bare Mo(110), S atom (bonded to 4 Mo of the surface) of reacted SF6 (split into S (on Mo) and 6 × F (on Mo)), coverage 0.89 per nm²
functional: PBEsol ΔSCF on r²SCAN+rVV10 geometries
remark: not checked against measurements; other products may be lower
XPS chemical shift of S 2p3/2 vs. S bonded to 6 F in SF6(g) (adsorbate-free surface work function added): -13.09 eV

clean Ru(0001) surface, S atom (in C6H5S; bonded to C, and to 2 Ru of the surface) of reacted PhSH (split into C6H5S (on Ru) and H (on Ru)), 0.99 nm⁻² coverage
functional: PBEsol ΔSCF on r²SCAN+rVV10 geometries
remark: not checked against measurements; other products may be lower
core-level S 2p3/2 binding-energy shift (relative to S bonded to H and C in gaseous PhSH, after adding the adsorbate-free surface's work function): -1.74 eV

amorphous SiO2 with 4.1 Si-CH3 groups/nm², S atom (in a molecule with no bond to the surface; bonded to 3 O and C) of intact adsorbed MeSO3H, 0.69 nm⁻² coverage
functional: PBEsol ΔSCF on r²SCAN+rVV10 geometries
remark: not checked against measurements; one small patch, and a learned potential made the glass
S 2p3/2 BE shift relative to S coordinated to 3 O and one C in methanesulfonic acid (MSA) vapor: -1.67 eV

hydroxylated m-HfO2(-111) slab with 2.3 singly coordinated and 2.3 bridge-bonded OH groups per nm² of surface, S atom (bonded to H and C, and to Hf of the surface; donating an H bond to O) of intact adsorbed EtSH, 0.76 nm⁻² coverage
functional: PBEsol ΔSCF on r²SCAN+rVV10 geometries
remark: not checked against measurements
S 2p3/2 binding energy shift vs. S bound to H and C in gaseous EtSH: -1.05 eV

clean Si(100)-p(2×2) with buckled dimers, S atom (bonded to 4 F, and to 2 Si of the surface) of intact adsorbed SF4, 0.85 nm⁻² coverage
functional: r²SCAN ΔSCF on r²SCAN+rVV10 geometries
remark: not checked against measurements; at best metastable, as a reacted form is lower; less sure, as electrons probably drifted into a level that the hole pulls down
S 2p3/2 BE shift from S with 4 bonded F neighbors in SF4 vapor: -5.20 eV
screening contribution to the S 2p3/2 binding energy shift with respect to S bound to 4 F atoms in gaseous SF4: -4.07 eV

bare, unpassivated (0001) surface of the α polymorph of Al2O3, S atom (bonded to H and C, and to Al of the surface) of intact adsorbed EtSH, 0.73 nm⁻² coverage
functional: r²SCAN ΔSCF on r²SCAN+rVV10 geometries
remark: not checked against measurements
S 2p3/2 binding energy shift vs. S bound to H and C in gaseous EtSH: 0.72 eV
initial-state part of the S 2p3/2 shift (relative to S bonded to H and C in gaseous EtSH): 1.82 eV
final-state (screening) part of the S 2p3/2 shift (relative to S bonded to H and C in gaseous EtSH): -1.10 eV

clean Cu(111) surface, S atom (bonded to 2 H, and to Cu of the surface) of intact adsorbed H2S, 1.14 nm⁻² coverage
functional: RPBE ΔSCF on r²SCAN+rVV10 geometries
remark: not checked against measurements
XPS chemical shift of S 2p3/2 vs. S bonded to 2 H in H2S(g) (adsorbate-free surface work function added): -1.61 eV

clean Rh(111) surface, S atom (bonded to 4 F, and to 2 Rh of the surface) of intact adsorbed SF4, 1.01 nm⁻² coverage
functional: r²SCAN ΔSCF on r²SCAN+rVV10 geometries
remark: not checked against measurements
XPS chemical shift of S 2p3/2 vs. S bonded to 4 F in SF4(g) (adsorbate-free surface work function added): -5.47 eV
initial-state contribution to ΔCEBE(S 2p3/2) w.r.t. S bonded to 4 F in an isolated SF4 molecule, with the work function φ of the adsorbate-free slab added: -0.80 eV
screening contribution ΔE_scr to the S 2p3/2 XPS shift from S with 4 F nearest neighbours in SF4 vapour, after adding the surface's pre-adsorption work function: -4.67 eV

hydroxylated bixbyite In2O3(111), with 3.4 bridging OH per nm², S atom (in CH3O3S; bonded to 3 O and C) of the adsorbed product of the step OH* + MeSO3H → O3SMe* + H2O, coverage 0.56 per nm²
functional: HSE06 ΔSCF on r²SCAN+rVV10 geometries
remark: not checked against measurements; the product may have lower forms
S 2p3/2 BE shift relative to S coordinated to 3 O and one C in methanesulfonic acid (MSA) vapor: -1.58 eV

bare (110) face of RuAl, S atom (in F3S; bonded to 3 F, and to Ru of the surface) of reacted SF6 (split into F3S (on Ru), 2 × F (on Al and Ru) and F (on Al)), 1.00 nm⁻² coverage
functional: RPBE ΔSCF on r²SCAN+rVV10 geometries
remark: not checked against measurements; other products may be lower
XPS chemical shift of S 2p3/2 vs. S bonded to 6 F in SF6(g) (adsorbate-free surface work function added): -8.09 eV

CoSi2(111) without adsorbates, its outer trilayer consisting of one Co plane between two Si planes, S atom (bonded to 2 H, and to Co of the surface) of intact adsorbed H2S, 0.91 nm⁻² coverage
functional: r²SCAN ΔSCF on r²SCAN+rVV10 geometries
remark: not checked against measurements; at best metastable, as a reacted form is lower
XPS chemical shift of S 2p3/2 vs. S bonded to 2 H in H2S(g) (adsorbate-free surface work function added): -1.04 eV
initial-state contribution to ΔCEBE(S 2p3/2) w.r.t. S bonded to 2 H in an isolated H2S molecule, with the work function φ of the adsorbate-free slab added: 2.56 eV
screening contribution ΔE_scr to the S 2p3/2 XPS shift from S with 2 H nearest neighbours in H2S vapour, after adding the surface's pre-adsorption work function: -3.60 eV

bare (10-10) face of AlN, S atom (in SH; bonded to H, and to Al of the surface) of reacted H2S (split into SH (on Al) and H (on N)), 1.08 nm⁻² coverage
functional: r²SCAN ΔSCF on r²SCAN+rVV10 geometries
remark: not checked against measurements; other products may be lower
S 2p3/2 BE shift from S with 2 bonded H neighbors in H2S vapor: -3.52 eV
initial-state term of ΔEB(S 2p3/2) relative to S attached to 2 H in H2S gas: -1.34 eV
screening contribution to the S 2p3/2 binding energy shift with respect to S bound to 2 H atoms in gaseous H2S: -2.18 eV

β-Si3N4(0001) surface with 6.0 NH2 and 6.0 NH groups per nm², S atom (in CH3O3S, which has no bond to the surface; bonded to 3 O and C; accepting an H bond from N) of reacted MeSO3H (split into CH3O3S (with no bond to the surface) and H (on N)), 0.67 nm⁻² coverage
functional: HSE06 ΔSCF on r²SCAN+rVV10 geometries
remark: not checked against measurements; other products may be lower
S 2p3/2 BE shift relative to S coordinated to 3 O and one C in methanesulfonic acid (MSA) vapor: -3.15 eV

Ir(111)-(2×2) with 0.25 ML of O in fcc sites, S atom (bonded to 2 H, and to Ir of the surface) of intact adsorbed H2S, 0.98 nm⁻² coverage
functional: r²SCAN ΔSCF on r²SCAN+rVV10 geometries
remark: not checked against measurements
XPS chemical shift of S 2p3/2 vs. S bonded to 2 H in H2S(g) (adsorbate-free surface work function added): -0.66 eV
initial-state contribution to ΔCEBE(S 2p3/2) w.r.t. S bonded to 2 H in an isolated H2S molecule, with the work function φ of the adsorbate-free slab added: 2.70 eV
screening contribution ΔE_scr to the S 2p3/2 XPS shift from S with 2 H nearest neighbours in H2S vapour, after adding the surface's pre-adsorption work function: -3.36 eV

bare, unpassivated NiSi(010) (space group No. 62, Pnma setting, b shortest), S atom (in F3S; bonded to 3 F, and to Ni of the surface) of reacted SF6 (split into F3S (on Ni) and 3 × F (on Si)), 0.89 nm⁻² coverage
functional: PBEsol ΔSCF on r²SCAN+rVV10 geometries
remark: not checked against measurements; the thin slab distorts; the surface is metastable, as it has a lower form; other products may be lower
XPS chemical shift of S 2p3/2 vs. S bonded to 6 F in SF6(g) (adsorbate-free surface work function added): -7.49 eV

bare TiSi2 (001) substrate (C54 phase), S atom (bonded to H and C, and to Ti of the surface) of intact adsorbed EtSH, 0.64 nm⁻² coverage
functional: RPBE ΔSCF on r²SCAN+rVV10 geometries
remark: not checked against measurements; the thin slab distorts; the surface is metastable, as it has a lower form
core-level S 2p3/2 binding-energy shift (relative to S bonded to H and C in gaseous EtSH, after adding the adsorbate-free surface's work function): -1.62 eV